{"compound": "bare SrO-terminated tetragonal SrTiO3(001) after adsorption of 7.4 HBr per nm²", "system": "removal of one surface atom as SrBr2(g), 1.21 nm² cell", "method": "RPBE//r2SCAN+rVV10", "remark": "not checked against measurements; a rebuilt layer, which a real surface needn't reach; an upper bound", "ΔE_rem (minimum over sites found, any ligands supplied by the surface) [eV]": 2.34}
{"compound": "diamond(100)-(2×1), with one H on each dimer atom, after replacing 15.8 H per nm² by Br", "system": "removal of one surface atom as CBr4(g), 1.01 nm² cell", "method": "HSE06//r2SCAN+rVV10", "remark": "not checked against measurements; a rebuilt layer, which a real surface needn't reach; an upper bound", "ΔE_rem (minimum over sites found, any ligands supplied by the surface) [eV]": 1.29}
{"compound": "bare 2×2-reconstructed Si(111) containing adatoms and rest atoms, following bromine adsorption to 15.6 × 10¹⁴ cm⁻²", "system": "removal of one surface atom as SiBr3(g), 1.53 nm² cell", "method": "r2SCAN+rVV10", "remark": "not checked against measurements; a rebuilt layer, which a real surface needn't reach; an upper bound", "ΔE_rem (minimum over sites found, any ligands supplied by the surface) [eV]": 1.82}
{"compound": "previously adsorbate-free (110) face of rutile-structure SnO2 in which 2 bromine atoms take the place of each of 7.0 oxygen atoms per nm²", "system": "removal of one surface atom as SnBr4(g), 1.29 nm² cell", "method": "HSE06//r2SCAN+rVV10", "remark": "not checked against measurements; a rebuilt layer, which a real surface needn't reach; an upper bound; sensitive to the slab's thickness", "ΔE_rem (minimum over sites found, any ligands supplied by the surface) [eV]": 0.79}
{"compound": "initially clean anatase TiO2(001) after adsorption of 7.0 HF/nm²", "system": "removal of one surface atom as H2O(g), 1.28 nm² cell", "method": "rev-vdW-DF2//r2SCAN+rVV10", "remark": "not checked against measurements; a rebuilt layer, which a real surface needn't reach; an upper bound; the starting surface has a lower form", "ΔE_rem (minimum over sites found, any ligands supplied by the surface) [eV]": 0.95}
{"compound": "Cl-passivated Ge(100)-(2×1), one Cl per dimer atom, with 0.8 O per nm² adsorbed", "system": "removal of one surface atom as GeCl(g), 1.28 nm² cell", "method": "RPBE//r2SCAN+rVV10", "remark": "not checked against measurements; a rebuilt layer, which a real surface needn't reach; an upper bound", "ΔE_rem (minimum over sites found, any ligands supplied by the surface) [eV]": 2.91}
{"compound": "initially bare ZrN(100), after adsorbing 14.3 F per nm²", "system": "removal of one surface atom as NF3(g), 0.84 nm² cell", "method": "rev-vdW-DF2//r2SCAN+rVV10", "remark": "not checked against measurements; a rebuilt layer, which a real surface needn't reach; an upper bound; the slab may be too thin", "ΔE_rem (minimum over sites found, any ligands supplied by the surface) [eV]": 11.66}
{"compound": "initially bare Si0.5Ge0.5(100)-p(2×2) with buckled dimers after adsorption of 1.6 Cl per nm²", "system": "removal of one surface atom as SiCl(g), 1.23 nm² cell", "method": "HSE06//r2SCAN+rVV10", "remark": "not checked against measurements; an upper bound; one random arrangement of the alloy", "ΔE_rem (minimum over sites found, any ligands supplied by the surface) [eV]": 4.77}
{"compound": "bare m-HfO2(001) + 11.4 HBr(ads)/nm² in a rearranged geometry", "system": "removal of one surface atom as HfBr4(g), 1.05 nm² cell", "method": "r2SCAN+rVV10", "remark": "not checked against measurements; a rebuilt layer, which a real surface needn't reach; an upper bound", "ΔE_rem (minimum over sites found, any ligands supplied by the surface) [eV]": 2.50}
{"compound": "F-covered Au(111) at a coverage of 10.3 F atoms/nm², starting from the clean surface", "system": "removal of one surface atom as AuF3(g), 0.87 nm² cell", "method": "rev-vdW-DF2//r2SCAN+rVV10", "remark": "not checked against measurements; a rebuilt layer, which a real surface needn't reach; an upper bound", "ΔE_rem (minimum over sites found, any ligands supplied by the surface) [eV]": 2.72}
{"compound": "S-covered Nb(110) at a coverage of 13.0 S atoms/nm², starting from the clean surface", "system": "removal of one surface atom as Nb(g), 0.92 nm² cell", "method": "rev-vdW-DF2//r2SCAN+rVV10", "remark": "not checked against measurements; a rebuilt layer, which a real surface needn't reach; an upper bound", "ΔE_rem (minimum over sites found, any ligands supplied by the surface) [eV]": 8.44}
{"compound": "4H-SiC(000-1), with one H on each top C atom, after adsorbing 12.2 O per nm²", "system": "removal of one surface atom as SiO(g), 0.98 nm² cell", "method": "HSE06//r2SCAN+rVV10", "remark": "not checked against measurements; a rebuilt layer, which a real surface needn't reach; an upper bound; on the hexagonally stacked one of this polytype's two terraces", "ΔE_rem (minimum over sites found, any ligands supplied by the surface) [eV]": 11.33}